Crystal; Symmetry; Method; Bulk modulus B [GPa]
BaPdZnGa; R3m; DFT (PBEsol); 55